At the r2SCAN level, Cu3Au2Zn4 (C2/m) (remark: metallic, and in good metals electrons carry most of the heat) shows a bulk over shear modulus of 4.16, a longitudinal sound speed of 4.00 km/s, a transverse sound speed of 1.71 km/s, a mean sound speed of 1.93 km/s, a Debye temperature of 240 K and a minimum lattice thermal conductivity of 0.72 W/(m K).